Simulation summary

Formula  Space group  Case  Functional  Remark  Result
Lu2ZrO5  Cmcm  at 600 K  DFT-r2SCAN  -  lattice contribution to the thermal conductivity 5.6 W m⁻¹ K⁻¹; monoisotopic lattice thermal conductivity 5.6 W m⁻¹ K⁻¹; lattice thermal conductivity of a polycrystal with 100 nm grains 3.8 W m⁻¹ K⁻¹; lattice contribution to the thermal diffusivity 2.2 mm²/s; isochoric heat capacity per unit volume 2.59 MJ/(m³ K); anharmonic phonon linewidth as a percentage of phonon frequency (weighted by heat capacity) 4.0
AuNbO₈P₂  #12  negative charge carriers (e⁻)  r²SCAN+SOC  -  peak thermoelectric power factor per relaxation time at 300 K for a thermopower magnitude of 100 μV/K or more 6.2 ×10¹⁰ W/(m K² s)
B₆Ba₃Ge₂O₁₆  #2  calculated at 300 K  DFT-r2SCAN  -  lattice contribution to the thermal conductivity 1.9 W m⁻¹ K⁻¹; monoisotopic lattice thermal conductivity 1.9 W m⁻¹ K⁻¹; lattice thermal conductivity of a polycrystal with 100 nm grains 1.6 W m⁻¹ K⁻¹; lattice contribution to the thermal diffusivity 0.89 mm²/s; isochoric heat capacity per unit volume 2.13 MJ/(m³ K); anharmonic phonon linewidth as a percentage of phonon frequency (weighted by heat capacity) 2.7
ZrF4  P42/m  at 600 K  DFT-r2SCAN  -  frequency below which phonons contribute 50% of κL 73 cm⁻¹; frequency below which phonons contribute 90% of κL 155 cm⁻¹
Bi₃FSr₅  #140  negative charge carriers (e⁻)  r²SCAN+SOC  The undoped crystal's own electrons and holes change the coefficient by 10 μV/K or more up to 10¹⁸ per cm³ at 300 K, up to 10¹⁹ at 600 K and up to 10²⁰ at 900 K, and the second set's often at heavier doping and lower temperature too. Those values, of which some even have their sign reversed, hang on the gap, and on giving electrons and holes the same relaxation time. r2SCAN usually makes a gap too narrow. HSE06 gives these bands a gap of 0.01 eV  peak relaxation-time-normalized power factor at 300 K 7.4 ×10¹⁰ W/(m K² s); peak relaxation-time-normalized power factor at 600 K 18 ×10¹⁰ W/(m K² s); peak relaxation-time-normalized power factor at 900 K 25 ×10¹⁰ W/(m K² s)
H₇Na₅O₁₈Se₄  #2  hole-type charge carriers  HSE06+SOC  The holes are so heavy that they may hop rather than move in bands, which the calculation assumes  S (600 K, doping 1e+18 cm⁻³) 801 uV/K; S (600 K, doping 1e+19 cm⁻³) 602 uV/K; S (600 K, doping 1e+20 cm⁻³) 403 uV/K; S (600 K, doping 1e+21 cm⁻³) 199 uV/K
skutterudite CoAs3  Im-3  at 600 K  DFT-r2SCAN  -  cubic force at classical thermal amplitudes (% of harmonic) 17; 4ph percentage of the scattering rate of heat-carrying modes 7; percentage of lattice thermal conductivity from wave-like tunnelling 2
Ca₂N₂Sr  #164  calculated at 300 K  DFT-r2SCAN  -  cubic force at classical thermal amplitudes (% of harmonic) 17; 4ph percentage of the scattering rate of heat-carrying modes 28; percentage of lattice thermal conductivity from wave-like tunnelling 11